Calculated properties

Compound	Symmetry	System	Functional	Result
Ti3CrSn8	C2	-	r2SCAN meta-GGA	largest atom-resolved magnetic moment 3.11 μ_B; magnetisation μ0M 0.00 T; magnitude of the spin polarization at the Fermi level 0.00 %; ferromagnetic stabilization energy relative to the lowest competing magnetic order -34 meV per magnetic atom
ZnWSiN₄	Pm	-	r2SCAN meta-GGA	magnetic moment 0.01 μB/atom
ScSn₂O₃F	Cm	-	r2SCAN meta-GGA	magnetic moment 0.00 μB/atom
Nb5O6	P4/mmm	-	r2SCAN meta-GGA	magnetic moment 0.00 μB/atom
NaTiHg	P2₁/m	-	r2SCAN meta-GGA	largest atom-resolved magnetic moment 0.72 μ_B; magnetisation μ0M 0.00 T; magnitude of the spin polarization at the Fermi level 0.00 %
Ni₂Th₇N₅	Cmmm	(010) facet, no spin	r2SCAN meta-GGA	surface energy σ 1.05 J/m²
Ca₃ZrO₅	Pnma	-	r2SCAN meta-GGA	E_f -3.33 eV/atom
hcp Ba	P63/mmc	-	r2SCAN meta-GGA	E_f 0.03 eV/atom
InW₃O₉	P3̄m1	-	r2SCAN meta-GGA	mass density 7.84 g/cm3; E_coh per atom 6.07 eV/atom; electronic DOS g(EF) 0.328 per eV per atom
Ba3YN3	Cmc21	-	r2SCAN meta-GGA	magnetic moment 0.00 μB/atom
BePdF₆	P2₁/c	-	r2SCAN meta-GGA	E_f -2.15 eV/atom
Sc2Be3C3	P63/mmc	(10-13) surface	r2SCAN meta-GGA	surface energy σ 2.41 J/m²